{"formula": "ZrCo2SiB", "sg": "I4mm", "xc": "r2SCAN", "Zr 4d electron count per atom (filled states)": 3.1, "normalized first moment of the occupied Zr 4d projected density of states about E_F [eV]": -3.06, "Co 3d electron count per atom (filled states)": 7.9, "normalized first moment of the occupied Co 3d projected density of states about E_F [eV]": -2.23, "Si 3p electron count per atom (filled states)": 2.9, "normalized first moment of the occupied Si 3p projected density of states about E_F [eV]": -4.20}
{"formula": "tetragonal Bi2 C1 Sb1 Sc5", "sg": "P4/mmm", "xc": "r2SCAN", "Bi 6p electron count per atom (filled states)": 3.9, "normalized first moment of the occupied Bi 6p projected density of states about E_F [eV]": -3.34, "Sb 5s electron count per atom (filled states)": 1.6, "normalized first moment of the occupied Sb 5s projected density of states about E_F [eV]": -9.56, "Sb 5p electron count per atom (filled states)": 4.2, "normalized first moment of the occupied Sb 5p projected density of states about E_F [eV]": -2.63}
{"formula": "NaBiSnS3", "sg": "P21/m", "xc": "r²SCAN+rVV10", "S 3p electron count per atom (filled states)": 4.8, "occupied S 3p band centre relative to the VBM [eV]": -2.39}
{"formula": "orthorhombic Ca1 Cl5 Na1 Tl2", "sg": "Cmc21", "xc": "r²SCAN+rVV10", "Tl 6s electron count per atom (filled states)": 1.9, "occupied Tl 6s band centre relative to the VBM [eV]": -3.12, "Tl 6p electron count per atom (filled states)": 0.8, "Cl 3p electron count per atom (filled states)": 5.6, "occupied Cl 3p band centre relative to the VBM [eV]": -2.00}
{"formula": "YbSe4Br6", "sg": "P-1", "xc": "r²SCAN+rVV10", "Yb 5d electron count per atom (filled states)": 1.8, "Yb 4f electron count per atom (filled states)": 13.4, "normalized first moment of the occupied Yb 4f projected density of states about E_F [eV]": -1.38, "Se 4p electron count per atom (filled states)": 3.7, "Br 4p electron count per atom (filled states)": 5.3, "normalized first moment of the occupied Br 4p projected density of states about E_F [eV]": -2.26}
{"formula": "HfPdCuAl", "sg": "F-43m", "xc": "r2SCAN", "Hf 5d electron count per atom (filled states)": 3.2, "normalized first moment of the occupied Hf 5d projected density of states about E_F [eV]": -2.78, "Pd 4d electron count per atom (filled states)": 9.2, "normalized first moment of the occupied Pd 4d projected density of states about E_F [eV]": -4.03, "Cu 3d electron count per atom (filled states)": 9.7, "normalized first moment of the occupied Cu 3d projected density of states about E_F [eV]": -3.46}
{"formula": "tetragonal B1 Cu2 Mg2 Pt4", "sg": "I4/mmm", "xc": "r2SCAN", "Pt 5d electron count per atom (filled states)": 9.1, "normalized first moment of the occupied Pt 5d projected density of states about E_F [eV]": -3.93, "Cu 3d electron count per atom (filled states)": 9.7, "normalized first moment of the occupied Cu 3d projected density of states about E_F [eV]": -3.17, "B 2p electron count per atom (filled states)": 2.8, "normalized first moment of the occupied B 2p projected density of states about E_F [eV]": -5.78}
{"formula": "orthorhombic Pt3 Sn1 Sr3", "sg": "Cmcm", "xc": "r2SCAN", "Pt 5d electron count per atom (filled states)": 9.3, "normalized first moment of the occupied Pt 5d projected density of states about E_F [eV]": -3.06, "Sn 5s electron count per atom (filled states)": 1.6, "normalized first moment of the occupied Sn 5s projected density of states about E_F [eV]": -7.56, "Sn 5p electron count per atom (filled states)": 3.2, "normalized first moment of the occupied Sn 5p projected density of states about E_F [eV]": -2.84}
{"formula": "trigonal As2 Pb3 Se6", "sg": "P-3", "xc": "r²SCAN+rVV10", "Pb 6s electron count per atom (filled states)": 2.0, "occupied Pb 6s band centre relative to the VBM [eV]": -7.92, "Pb 6p electron count per atom (filled states)": 1.6, "As 4s electron count per atom (filled states)": 1.8, "occupied As 4s band centre relative to the VBM [eV]": -11.59, "As 4p electron count per atom (filled states)": 2.9}
{"formula": "tetragonal Ge4 Mn1 Ni3 Sr2", "sg": "P-4m2", "xc": "r2SCAN", "Mn 3d electron count per atom (filled states)": 5.6, "normalized first moment of the occupied Mn 3d projected density of states about E_F [eV]": -2.99, "Ni 3d electron count per atom (filled states)": 8.9, "normalized first moment of the occupied Ni 3d projected density of states about E_F [eV]": -1.83, "Ge 4s electron count per atom (filled states)": 1.6, "normalized first moment of the occupied Ge 4s projected density of states about E_F [eV]": -8.65}
{"formula": "triclinic Ag5 Cl7", "sg": "P-1", "xc": "r²SCAN+rVV10", "Ag 4d electron count per atom (filled states)": 9.7, "normalized first moment of the occupied Ag 4d projected density of states about E_F [eV]": -2.70, "Cl 3p electron count per atom (filled states)": 5.5, "normalized first moment of the occupied Cl 3p projected density of states about E_F [eV]": -3.06}
{"formula": "monoclinic C4H8K2N4NiO10", "sg": "P21/c", "xc": "r²SCAN+U+rVV10", "K 3p electron count per atom (filled states)": 6.0, "occupied K 3p band centre relative to the VBM [eV]": -12.54, "Ni 3d electron count per atom (filled states)": 8.5, "occupied Ni 3d band centre relative to the VBM [eV]": -1.96, "C 2p electron count per atom (filled states)": 1.9, "occupied C 2p band centre relative to the VBM [eV]": -6.67}